Computed values

polar Pca2₁ phase of Hf₀.₂₅Zr₀.₇₅O₂ with 6.25 cat.% Ca and compensating vacancies on 3.12% of O sites, stress-free, one quasi-random Zr23Hf7Ca2O62 cell | HSE06 hybrid DFT (remark: not checked against measurements) | B_VRH: 200 GPa | modulus of rigidity (Hill average): 96 GPa
polar orthorhombic (Pca21) HfO2 with C on 3.12% of the anion sites and compensating vacancies on 3.12% of the O sites, stress-free, Hf32C2O60 cell | r2SCAN+rVV10 (remark: not checked against measurements) | B_VRH: 226 GPa | modulus of rigidity (Hill average): 112 GPa
polar orthorhombic Hf₀.₅Zr₀.₅O₂ (space group Pca2_1) with 12.5% of the cations replaced by La and 6.25% by Mo, stress-free, one quasi-random Hf13Zr13La4Mo2O64 cell | r2SCAN+rVV10 (remark: not checked against measurements; uncertain, as one strain is very soft) | B_VRH: 174 GPa | modulus of rigidity (Hill average): 81 GPa
Hf₀.₅Zr₀.₅O₂ with the monoclinic P21/c structure and dual cation substitution by Al (3.12%) and P (3.12%), stress-free, one quasi-random Hf15Zr15AlPO64 cell | r2SCAN+rVV10 (remark: not checked against measurements) | B_VRH: 213 GPa | modulus of rigidity (Hill average): 90 GPa
polar orthorhombic ZrO₂ (space group Pca2_1) with 6.25% of the cations replaced by Mg and 6.25% by W, stress-free, one quasi-random Zr28Mg2W2O64 cell | DFT (PBEsol) (remark: not checked against measurements) | B_VRH: 189 GPa | modulus of rigidity (Hill average): 95 GPa
Hf₀.₅Zr₀.₅O₂ with the monoclinic P21/c structure and dual cation substitution by Sr (6.25%) and W (6.25%), stress-free, one quasi-random Hf14Zr14Sr2W2O64 cell | r2SCAN+rVV10 (remark: not checked against measurements) | B_VRH: 150 GPa | modulus of rigidity (Hill average): 85 GPa
silicon-doped Hf₀.₂₅Zr₀.₇₅O₂, monoclinic P21/c polymorph, 3.12% cation-site doping, stress-free, one quasi-random Zr24Hf7SiO64 cell | r2SCAN+rVV10 (remark: not checked against measurements) | B_VRH: 202 GPa | modulus of rigidity (Hill average): 89 GPa
polar orthorhombic ZrO₂ (space group Pca2_1) with 6.25% of the cations replaced by Y and 6.25% by V, stress-free, one quasi-random Zr28Y2V2O64 cell | r2SCAN meta-GGA (remark: not checked against measurements; the polar phase is strongly distorted; uncertain, as one strain is very soft) | B_VRH: 177 GPa | modulus of rigidity (Hill average): 68 GPa
ZrO₂ with the monoclinic P21/c structure and dual cation substitution by Sr (6.25%) and Nb (12.5%), stress-free, one quasi-random Zr26Nb4Sr2O64 cell | r2SCAN+rVV10 (remark: not checked against measurements) | B_VRH: 160 GPa | modulus of rigidity (Hill average): 88 GPa
tetragonal polymorph of HfO₂ (P42/nmc) with 3.12% of its cation sites taken by Ca and 6.25% by Ta, stress-free, one quasi-random Hf29Ta2CaO64 cell | r2SCAN+rVV10 (remark: not checked against measurements; the tetragonal cell is distorted, and is tetragonal only on average) | B_VRH: 238 GPa | modulus of rigidity (Hill average): 73 GPa
tetragonal polymorph of Hf₀.₅Zr₀.₅O₂ (P42/nmc) with 3.12% of its cation sites taken by Y and 3.12% by P, stress-free, one quasi-random Hf15Zr15YPO64 cell | r2SCAN+rVV10 (remark: not checked against measurements) | B_VRH: 186 GPa | modulus of rigidity (Hill average): 47 GPa
polar orthorhombic Hf₀.₅Zr₀.₅O₂ (space group Pca2_1) with 3.12% of the cations replaced by Sr and 6.25% by Ta, stress-free, one quasi-random Zr15Hf14Ta2SrO64 cell | DFT-LDA (remark: not checked against measurements) | B_VRH: 224 GPa | modulus of rigidity (Hill average): 111 GPa